First-principles data

InRbSiO4 in P31c; r2SCAN+SOC; SOC-corrected r2SCAN band gap 3.50 eV
RbSb2PO12S2 in P-1; r2SCAN+SOC; SOC-corrected r2SCAN band gap 4.65 eV